Crystal	Symmetry	System	Method	Remark	Result
Ge2Sc2Se2Te3	Cm	(010) surface, 11.4 Å film	PBEsol	-	conduction band minimum below the vacuum level 4.0 eV
GeSi2C2Sn	Cm	(010) surface, 3.4 Å film	PBEsol	-	calculated band gap 1.3 eV
CoAgAl2	P4/mmm	-	r2SCAN	-	near-Fermi-level density of states (DOS, window half-width ≈ 0.4 eV) 0.251 states/eV per atom; degree of spin polarisation around EF 15.95 %; largest local magnetic moment (spin contribution) 0.746 Bohr magnetons
Sc3InN4	Cmmm	-	SevenNet-l3i5 (machine-learned potential)	-	E_form -1.4 eV/atom
wurtzite-derived Zn3MoN4	-	-	PBEsol	doubtful	effective mass of electrons 1.49 m₀
CoIrNi6Ge4Si4	Pm	-	PET-OMat-S (machine-learned potential)	-	polycrystalline shear wave velocity 2.829 km s⁻¹; ΘD (elastic) 399.4 K
gamma′-AlCo3	-	-	PBEsol	-	magnetization M 1.0 μB/atom
CdZn4Se5	R3m	(11-20) surface, 4.1 Å film	rev-vdW-DF2	-	VBM depth below vacuum 6.0 eV
PtPdSi2	Pmc2_1	(010) surface, 12.1 Å film	rev-vdW-DF2	-	vacuum work function 5.1 eV
Mg3Zn5O8	Imm2	neutral Zn_Mg (site 2 of 3), 32-atom cell, from the pure elements	MACE-MPA-0 (machine-learned potential)	-	energy of formation 2.4 eV
Cd5SeTe4	R3m	(010) surface, 9.1 Å film	PBE	-	VBM depth below vacuum 5.3 eV
In2CS	R3m	-	PET-OMat-S (machine-learned potential)	without LO-TO splitting	ω_max(Γ) 508 cm⁻¹
TaTi3Si4	Pmmm	Sb_Si (site 1 of 2), 1 in 16	PBEsol	-	substitution energy 1.2 eV
Si4H	-	freestanding sheet, with Cl for the outermost H	PBE	-	calculated Eg^dir 1.526 eV
NbSnS4	P2/m	freestanding sheet, 3 layers	r2SCAN+D3(BJ)-ATM	-	near-Fermi-level density of states (DOS, window half-width ≈ 0.2 eV) 0.435 states/eV per atom
ScBiAl2O6	R3	-	MACE-MPA-0 (machine-learned potential)	-	polycrystalline shear wave velocity 3.723 km s⁻¹; ΘD (elastic) 557.1 K